First-principles data

With r2SCAN+rVV10, we obtain for the band of the wag of PH2 bonded to Si (one mode per cell) at the reacting site after the step PH3(g) → PH2* + H* (at the two atoms of one dimer (bare Si and bare Ge)) on pristine Si(001)(2×1) (A_cell = 2.4 nm²) (remark: the product may have lower forms) a harmonic frequency ω of 640 cm^-1 and a ν̃_harm with H replaced by ²H of 497 cm^-1.

Calculations on C on O's site next to N on O's site in α-quartz SiO2 [P3221] (charge 0, C1 symmetry, local vibrational mode: the 2nd highest of 2, shared by the defect's C and N, in a phonon gap) with r2SCAN (remark: its lab check passed, but had no case like this) yield a harmonic frequency ω of 954 cm^-1, a harmonic wavenumber after ¹⁴N → ¹⁵N isotopic substitution at the defect N atom of 947 cm^-1 and a vibrational frequency in the harmonic approximation with the defect's C labelled as ¹³C rather than ¹²C of 942 cm^-1.